According to GGA-PBE, a neutral N-site vacancy (site 1 of 2) in beta-trisilicon tetranitride [P63/m, No. 176] (28-atom simulation cell) has an average outward movement of the atoms coordinating the defect site of -0.068 Å and a largest displacement magnitude among host-lattice atoms of 0.096 Å.